Simulation summary

Compound & Space group & System & Method & Remark & Calculated VBM–CBM gap [eV] \\
\hline
Ca$_{3}$Al$_{3}$Sn$_{2}$SbO$_{14}$ & P321, trigonal & - & r²SCAN0 & - & 5.5 \\
InB3N2As2 & Pmm2 & - & HSEsol & - & 0.5 \\
ZnGa2SiO6 & P-6m2 & at 8 GPa & r²SCAN+D3(BJ) & - & 0.0 \\
TiWCSi & R3m & +2.4% biaxial strain in the (0001) plane, other dimensions held & HSE06 & - & 0.0 \\
Ru$_{2}$FeAl & Fm$\bar{3}$m, cubic & +1.6% (110) biaxial strain, out-of-plane dimension fixed & HSE06 & not the ground state & 0.0 \\
SrO$_{2}$ & I4/mmm, tetragonal & under an applied pressure of 6 GPa & PBEsol & - & 2.7 \\
FrAgCu$_{2}$S$_{2}$ & C2/m, monoclinic & - & HSE06 & - & 2.7 \\
BaLaSe$_{2}$F & P4/nmm, tetragonal & - & r2SCAN & - & 0.6 \\